Calculated properties

When DyLu3Hg4 (Im-3m) is calculated with DFT (PBEsol), the energy to lift an f electron into the empty bands, in the Hubbard-I limit is 4.5 eV.
We ran r²SCAN with independent particles and r²SCANh's gap on ZnSiSb2 (I-42d) (gap: own, wavelength: 589, thickness: 500) and found that its spread of the onset of absorption between polarisations is 0.10 eV, its absorption coefficient at 589 nm is 9.22 per μm, its limiting solar efficiency of a film 500 nm thick is 23.3 % and its electronic permittivity by independent particles is 12.69.
We ran HSE06 hybrid DFT on rhombohedral K8Bi3Ta5O24 (R3, rhombohedral) and found that its net moment is 0.00 μB per atom.
We ran r2SCAN meta-GGA on GeSi7O16 (Cmmm) (temperature: 300) and found that its lattice thermal conductivity in its best direction at 300 K by the Boltzmann equation in r2SCAN is 77.00 W/(m K), its mean lattice thermal conductivity with one isotope of each element at 300 K by the Boltzmann equation in r2SCAN is 50.04 W/(m K), its share of the heat-carrying phonons' scattering that is by four-phonon collisions at 300 K by the Boltzmann equation in r2SCAN is 2.1 %, its free path beyond which half of the heat is carried at 300 K by the Boltzmann equation in r2SCAN is 86.5 nm, its lattice thermal conductivity along a at 300 K by the Boltzmann equation in r2SCAN is 33.77 W/(m K) and its lattice thermal conductivity along b at 300 K by the Boltzmann equation in r2SCAN is 35.78 W/(m K).
When GaAlB2O6 (C2/c) is calculated with MPB, on r²SCAN with the gap of HSE06, the shortest wavelength at which a waveguide's dispersion is anomalous is 467 nm.
We ran r²SCAN+rVV10 on the (110) surface of chalcopyrite CuBSe2 (I-42d) and found that its ionization potential is 5.30 eV.
When orthorhombic TiRhPt6BeSi (Imm2, orthorhombic) is calculated with r2SCAN meta-GGA, the rise of the highest Raman-active line for 1% of linear compression is 28.5 cm⁻¹.
We ran HSE06+D3 on tetragonal CuMgAuGeTe4 (I-4, tetragonal) and found that its energy of formation is -0.26 eV per atom.
When Al3Ti4N7 (P3m1) is calculated with isotropic Eliashberg theory in PBEsol, the superconducting temperature by isotropic Eliashberg theory is 10.0 K.
When orthorhombic HgThTeO6 (P212121, orthorhombic) is calculated with DFT (PBEsol), the volume is 14.6 Å³ per atom.
We ran optB86b-vdW on S (R-3) and found that its net moment is 0.00 μB per atom.
We ran r²SCAN+rVV10, from the Fermi surface on tetragonal Th2SnN2 (I4/mmm, tetragonal) and found that its mean plasma frequency is 4.14 eV.
We ran r²SCAN+rVV10 on rhombohedral MgTeS3 (R3c, rhombohedral) (remark: without LO-TO splitting) and found that its top optical phonon is 348 cm⁻¹.
When monoclinic CuTeSeI (P21/c, monoclinic) is calculated with r²SCAN+rVV10, the volume is 29.2 Å³ per atom.
When cubic LiHfPdIn (F-43m, cubic) is calculated with r2SCAN meta-GGA, the volume is 16.9 Å³ per atom.
We ran r²SCAN+rVV10 on cubic CuAuHg (F-43m, cubic) and found that its plasma frequency along a is 8.24 eV, its plasma frequency along b is 8.24 eV, its plasma frequency along c is 8.24 eV and its highest plasma frequency of any direction is 8.24 eV.